* a-InGaZnO<sub>4</sub> at a low density of 5.24 g/cm³, O atom (bonded to 1 Ga and 3 Zn; 2.61 Å from the defect) at an O vacancy holding one H (charge -1; as H on metal; the missing O was bonded to 1 Ga and 2 Zn; nearest metals Zn at 1.6 Å, Ga at 1.7 Å, Zn at 2.1 Å, Zn at 2.8 Å and Zn at 3.7 Å): LAK on r2SCAN geometries (remark: such values missed their lab check; a learned potential made the glass; it may ionize in a larger cell; metals trap two of the electrons, and in HSE06 such forms are almost never as stable as charge +1) ¹⁷O NMR quadrupolar coupling parameter C_Q 3.30 MHz